First-principles data

Q: What does DFT-PBEsol give for the vacancy-O pair (V_Al–O_i) in CaAl4 in I4/mmm (Al vacancy on the 4d site) (remark: not checked against measurements)?
A: The relative formation energy of O (most stable site = 0) under extreme Al-rich conditions, at which a native defect forms at no energy cost is 0.25 eV, the relative formation energy of O (most stable site = 0) under extreme Ca-rich conditions, at which a native defect forms at no energy cost is 0.00 eV and the ΔEf relative to the most stable O site (midpoint chemical potentials) is 0.00 eV.

Q: What does RPBE give for interstitial O next to a vacancy of Nb in NbSi2 in P6222 (remark: not checked against measurements)?
A: The relative formation energy of O (most stable site = 0) under extreme Nb-rich conditions, at which a native defect forms at no energy cost is 3.33 eV, the relative formation energy of O (most stable site = 0) under extreme Si-rich conditions, at which a native defect forms at no energy cost is 0.00 eV and the ΔEf relative to the most stable O site (midpoint chemical potentials) is 0.75 eV.

Q: What does RPBE give for the vacancy-O pair (V_Li–O_i) in LiAl3 in Pm-3m (remark: not checked against measurements; probably only metastable against splitting into two defects)?
A: The relative formation energy of O (most stable site = 0) under extreme Al-rich conditions, at which a native defect forms at no energy cost is 0.61 eV, the relative formation energy of O (most stable site = 0) under extreme Li-rich conditions, at which a native defect forms at no energy cost is 0.95 eV and the ΔEf relative to the most stable O site (midpoint chemical potentials) is 0.78 eV.

Task: estimate the DFT-PBEsol result for the vacancy-O pair (V_Al–O_i) in copper dialuminide in I4/mcm (remark: not checked against measurements).
Answer: relative formation energy of O (most stable site = 0) under extreme Cu-rich conditions, at which a native defect forms at no energy cost 0.91 eV, relative formation energy of O (most stable site = 0) under extreme Al-rich conditions, at which a native defect forms at no energy cost 1.36 eV and ΔEf relative to the most stable O site (midpoint chemical potentials) 1.14 eV